Crystal  Space group  System  Method  Remark  Result
boron nitride  F-43m, #216  As_B center, zero net charge  HSE06 (partly with r²SCAN force constants) + T-matrix and Boltzmann transport  the same calculation in r2SCAN missed its lab check; from a small supercell, whose images affect the defect strongly  κph (T = 300 K, n_def = 1 × 10¹⁷ cm⁻³) 898 W/mK; κ_lat(300 K) at a defect concentration of 1×10¹⁸ cm⁻³ 851 W/mK; phonon contribution to the thermal conductivity at 300 K with 1 × 10¹⁹ defects per cm³ 636 W/mK; κL at 300 K with 1 × 10²⁰ defects/cm³ 281 W/mK; lattice thermal conductivity (LTC) with 1 × 10^21 defects/cm^3 at T = 300 K 87.7 W/mK
4H-carborundum  -  V_C, polytype 4H, cubic (k) C site, charge state +2, N_def = 1E20 cm^-3, direction-averaged, carrier scattering of phonons omitted  r²SCAN + T-matrix and Boltzmann transport  this method missed its lab check on dopants that give free carriers; the defect's scattering is probably a little low; a lower structure may have been missed; this charge state may not be the stable one  phonon thermal conductivity kph at 300 K for a Casimir length of 20 nm 24.2 W/mK; phonon thermal conductivity kph at 300 K for a Casimir length of 100 nm 49.0 W/mK; phonon thermal conductivity kph at 300 K for a Casimir length of 1000 nm 86.3 W/mK
zinc(II) oxide  -  C_O center, defect conc. 1E20/cm³, zero charge, 2 unpaired e⁻, directional avg.  HSE06 (partly with r²SCAN force constants) + T-matrix and Boltzmann transport  the same calculation in r2SCAN missed its lab check; leaves out scattering by the defect's spin or reorientation; the change in the bonds probably reaches beyond the atoms calculated; from a small supercell, whose images affect the defect strongly  phonon thermal conductivity kph at 300 K for a Casimir length of 20 nm 9.65 W/mK; phonon thermal conductivity kph at 300 K for a Casimir length of 100 nm 17.0 W/mK; phonon thermal conductivity kph at 300 K for a Casimir length of 1000 nm 24.8 W/mK
aluminium nitride  -  Ga_Al center, neutral defect, directionally averaged  HSE06 (partly with r²SCAN force constants) + T-matrix and Boltzmann transport  the same calculation in r2SCAN missed its lab check  κph (T = 300 K, n_def = 1 × 10¹⁷ cm⁻³) 340 W/mK; κ_lat(300 K) at a defect concentration of 1×10¹⁸ cm⁻³ 334 W/mK; phonon contribution to the thermal conductivity at 300 K with 1 × 10¹⁹ defects per cm³ 297 W/mK; κL at 300 K with 1 × 10²⁰ defects/cm³ 184 W/mK; lattice thermal conductivity (LTC) with 1 × 10^21 defects/cm^3 at T = 300 K 71.9 W/mK
wurtzite GaN  P63mc  interstitial Al, charge +3, no free-carrier scattering, averaged over directions  r²SCAN + T-matrix and Boltzmann transport  this method missed its lab check on dopants that give free carriers; the defect's scattering is probably a little low; rough, as it's largely extrapolated to long waves  lattice thermal conductivity (LTC) with 1 × 10^21 defects/cm^3 at T = 300 K 27.0 W/mK
aluminium arsenide  -  F_As center, neutral, off-site F, vacancy–interstitial-like, defect concentration 1×10²⁰ cm⁻³  HSE06 (partly with r²SCAN force constants) + T-matrix and Boltzmann transport  the same calculation in r2SCAN missed its lab check  lattice thermal conductivity at 300 K with defect scattering from the mass difference only 61.1 W/mK; lattice thermal conductivity at 300 K with defect scattering from force-constant changes only 27.4 W/mK
α-gallia  -  Mo_Ga center, +3 charge state, 1 × 10²⁰ defects per cm³, excluding scattering by free carriers, isotropic average  HSE06 (partly with r²SCAN force constants) + T-matrix and Boltzmann transport  the same calculation in r2SCAN missed its lab check on dopants that give free carriers; the defect's scattering is probably a little low; the change in the bonds probably reaches beyond the atoms calculated  phonon thermal conductivity kph at 300 K for a Casimir length of 20 nm 4.96 W/mK; phonon thermal conductivity kph at 300 K for a Casimir length of 100 nm 7.20 W/mK; phonon thermal conductivity kph at 300 K for a Casimir length of 1000 nm 10.3 W/mK
wurtzite beryllia  P63mc, #186  H_O center, +1 charge state, 1 × 10²⁰ defects per cm³, excluding phonon scattering by free carriers  r²SCAN + T-matrix and Boltzmann transport  this method missed its lab check on dopants that give free carriers; the defect's scattering is probably a little low  in-plane (⊥ c) lattice thermal conductivity at 300 K 190 W/mK; lattice thermal conductivity along the c axis at 300 K 192 W/mK
beta-trisilicon tetranitride  -  vanadium substituting for Si, charge state -1, 2 unpaired electrons, free-carrier scattering neglected, defect concentration 1 × 10²⁰ cm⁻³, directionally averaged  HSE06 (partly with r²SCAN force constants) + T-matrix and Boltzmann transport  the same calculation in r2SCAN missed its lab check on dopants that give free carriers; the defect's scattering is probably a little low; leaves out scattering by the defect's spin or reorientation; this method makes the pure crystal's conductivity far too high  lattice thermal conductivity at 300 K with defect scattering from force-constant changes only 100 W/mK
bixbyite indium sesquioxide  Ia-3, #206  Ta_In center, C2 site of the In sublattice, net charge +2, ignoring scattering by free electrons and holes  PBEsol (partly with r²SCAN force constants) + T-matrix and Boltzmann transport  the same calculation in r2SCAN missed its lab check on dopants that give free carriers; the defect's scattering is probably a little low  κph (T = 300 K, n_def = 1 × 10¹⁷ cm⁻³) 12.8 W/mK; κ_lat(300 K) at a defect concentration of 1×10¹⁸ cm⁻³ 12.8 W/mK; phonon contribution to the thermal conductivity at 300 K with 1 × 10¹⁹ defects per cm³ 12.6 W/mK; κL at 300 K with 1 × 10²⁰ defects/cm³ 11.4 W/mK; lattice thermal conductivity (LTC) with 1 × 10^21 defects/cm^3 at T = 300 K 7.73 W/mK
corundum (aluminium oxide)  -  Si_Al center, defects of charge -1, no scattering by free electrons or holes, mean over crystal directions  PBEsol (partly with r²SCAN force constants) + T-matrix and Boltzmann transport  the same calculation in r2SCAN missed its lab check on dopants that give free carriers; the defect's scattering is probably a little low; rough, as a distortion around the defect is nearly unstable  κph (T = 300 K, n_def = 1 × 10¹⁷ cm⁻³) 36.4 W/mK; κ_lat(300 K) at a defect concentration of 1×10¹⁸ cm⁻³ 36.0 W/mK; phonon contribution to the thermal conductivity at 300 K with 1 × 10¹⁹ defects per cm³ 33.3 W/mK; κL at 300 K with 1 × 10²⁰ defects/cm³ 23.1 W/mK; lattice thermal conductivity (LTC) with 1 × 10^21 defects/cm^3 at T = 300 K 9.16 W/mK
gallium(III) phosphide  -  Zn_Ga center, charge state -1, free-carrier scattering neglected  HSE06 (partly with r²SCAN force constants) + T-matrix and Boltzmann transport  the same calculation in r2SCAN missed its lab check on dopants that give free carriers; the defect's scattering is probably a little low  κph (T = 300 K, n_def = 1 × 10¹⁷ cm⁻³) 114 W/mK; κ_lat(300 K) at a defect concentration of 1×10¹⁸ cm⁻³ 114 W/mK; phonon contribution to the thermal conductivity at 300 K with 1 × 10¹⁹ defects per cm³ 111 W/mK; κL at 300 K with 1 × 10²⁰ defects/cm³ 95.8 W/mK; lattice thermal conductivity (LTC) with 1 × 10^21 defects/cm^3 at T = 300 K 54.5 W/mK
gallium(III) arsenide  -  Mn_Ga center, defect conc. 1E20/cm3, q = -1, 5 unpaired e⁻, excl. free-carrier scattering  r²SCAN + T-matrix and Boltzmann transport  this method missed its lab check on dopants that give free carriers; the defect's scattering is probably a little low; leaves out scattering by the defect's spin or reorientation  lattice thermal conductivity at 300 K with defect scattering from force-constant changes only 30.8 W/mK
carbon  Fd-3m, #227  Pd_C center, +2 charge state, 1 × 10²⁰ defects per cm³, excluding phonon scattering by free carriers  PBEsol (partly with r²SCAN force constants) + T-matrix and Boltzmann transport  the same calculation in r2SCAN missed its lab check on dopants that give free carriers; from a small supercell, whose images affect the defect strongly  lattice thermal conductivity at 300 K with defect scattering from the mass difference only 542 W/mK; lattice thermal conductivity at 300 K with defect scattering from force-constant changes only 873 W/mK
cubic BAs  F-43m  F on As's site, charge -1, 1 unpaired electron, F relaxed off the site, no free-carrier scattering  r²SCAN + T-matrix and Boltzmann transport  this method missed its lab check on dopants that give free carriers; leaves out scattering by the defect's spin or reorientation; rough, as it's largely extrapolated to long waves  lattice thermal conductivity (LTC) with 1 × 10^21 defects/cm^3 at T = 300 K 35.9 W/mK
m-hafnium dioxide  -  Mg_Hf center, defects of charge -2, no scattering by free electrons or holes, mean over crystal directions  PBEsol (partly with r²SCAN force constants) + T-matrix and Boltzmann transport  the same calculation in r2SCAN missed its lab check on dopants that give free carriers; the defect's scattering is probably a little low; the host's anharmonic force constants fit less well than usual  κph (T = 300 K, n_def = 1 × 10¹⁷ cm⁻³) 13.1 W/mK; κ_lat(300 K) at a defect concentration of 1×10¹⁸ cm⁻³ 13.1 W/mK; phonon contribution to the thermal conductivity at 300 K with 1 × 10¹⁹ defects per cm³ 12.8 W/mK; κL at 300 K with 1 × 10²⁰ defects/cm³ 10.9 W/mK; lattice thermal conductivity (LTC) with 1 × 10^21 defects/cm^3 at T = 300 K 5.92 W/mK
zinc-blende InP  F-43m  Sb on In's site, charge +2, no free-carrier scattering, 1e20 defects/cm³  r²SCAN + T-matrix and Boltzmann transport  this method missed its lab check on dopants that give free carriers; the defect's scattering is probably a little low  phonon thermal conductivity kph at 300 K for a Casimir length of 20 nm 4.15 W/mK; phonon thermal conductivity kph at 300 K for a Casimir length of 100 nm 10.2 W/mK; phonon thermal conductivity kph at 300 K for a Casimir length of 1000 nm 23.7 W/mK
tetragonal germanium oxide  -  F_O center, defects of charge +1, no scattering by free electrons or holes, mean over crystal directions  r²SCAN + T-matrix and Boltzmann transport  this method missed its lab check on dopants that give free carriers; the defect's scattering is probably a little low  κph (T = 300 K, n_def = 1 × 10¹⁷ cm⁻³) 53.5 W/mK; κ_lat(300 K) at a defect concentration of 1×10¹⁸ cm⁻³ 53.5 W/mK; phonon contribution to the thermal conductivity at 300 K with 1 × 10¹⁹ defects per cm³ 53.0 W/mK; κL at 300 K with 1 × 10²⁰ defects/cm³ 48.7 W/mK; lattice thermal conductivity (LTC) with 1 × 10^21 defects/cm^3 at T = 300 K 32.2 W/mK
rutile stannic oxide  P42/mnm, #136  Ti_Sn center, neutral defects, 1 × 10²⁰ cm⁻³, directionally averaged  PBEsol (partly with r²SCAN force constants) + T-matrix and Boltzmann transport  the same calculation in r2SCAN missed its lab check  lattice thermal conductivity at 300 K with defect scattering from the mass difference only 34.5 W/mK; lattice thermal conductivity at 300 K with defect scattering from force-constant changes only 34.2 W/mK
germanium  -  Zn_Ge center, -2 charge state, 1 × 10²⁰ defects per cm³, excluding phonon scattering by free carriers  PBEsol (partly with r²SCAN force constants) + T-matrix and Boltzmann transport  the same calculation in r2SCAN missed its lab check on dopants that give free carriers; the host's gap nearly or wholly closes in this functional; sensitive to a small gap between the defect's levels  lattice thermal conductivity at 300 K with defect scattering from the mass difference only 49.8 W/mK; lattice thermal conductivity at 300 K with defect scattering from force-constant changes only 37.5 W/mK
IGZO  R3m, #160  As_Ga center, ordered approximant, 1e20 defects/cc, each with charge +2, excl. free-carrier scattering, directional avg.  r²SCAN + T-matrix and Boltzmann transport  this method missed its lab check on dopants that give free carriers; the defect's scattering is probably a little low; the real, disordered material conducts heat much less well  lattice thermal conductivity at 300 K with defect scattering from force-constant changes only 22.4 W/mK
magnesia  -  B_O center, q = +3, B displaced from the lattice site on relaxation, similar to a vacancy–interstitial complex, without phonon–carrier scattering  r²SCAN + T-matrix and Boltzmann transport  this method missed its lab check on dopants that give free carriers; the defect's scattering is probably a little low  κph (T = 300 K, n_def = 1 × 10¹⁷ cm⁻³) 53.7 W/mK; κ_lat(300 K) at a defect concentration of 1×10¹⁸ cm⁻³ 53.4 W/mK; phonon contribution to the thermal conductivity at 300 K with 1 × 10¹⁹ defects per cm³ 50.3 W/mK; κL at 300 K with 1 × 10²⁰ defects/cm³ 34.7 W/mK; lattice thermal conductivity (LTC) with 1 × 10^21 defects/cm^3 at T = 300 K 14.5 W/mK
elemental silicon  -  Zn_Si center, -2 charge state, 1 × 10²⁰ defects per cm³, excluding phonon scattering by free carriers  HSE06 (partly with r²SCAN force constants) + T-matrix and Boltzmann transport  the same calculation in r2SCAN missed its lab check on dopants that give free carriers  lattice thermal conductivity at 300 K with defect scattering from the mass difference only 118 W/mK; lattice thermal conductivity at 300 K with defect scattering from force-constant changes only 121 W/mK
zinc-blende GeSi  F-43m, #216  Al_Si center, ordered host, defect in charge state -1, excluding free-carrier scattering  r²SCAN + T-matrix and Boltzmann transport  this method missed its lab check on dopants that give free carriers; the change in the bonds probably reaches beyond the atoms calculated; the real, disordered material conducts heat much less well  κph (T = 300 K, n_def = 1 × 10¹⁷ cm⁻³) 128 W/mK; κ_lat(300 K) at a defect concentration of 1×10¹⁸ cm⁻³ 127 W/mK; phonon contribution to the thermal conductivity at 300 K with 1 × 10¹⁹ defects per cm³ 123 W/mK; κL at 300 K with 1 × 10²⁰ defects/cm³ 97.5 W/mK; lattice thermal conductivity (LTC) with 1 × 10^21 defects/cm^3 at T = 300 K 48.7 W/mK